Simulation summary

PET-MAD-S 1.6 (machine-learned potential) gives W₃Ta₂V in P4/mmm a lowest Γ-point phonon frequency excluding acoustic modes (imaginary reported as negative) of 69.66 cm⁻¹.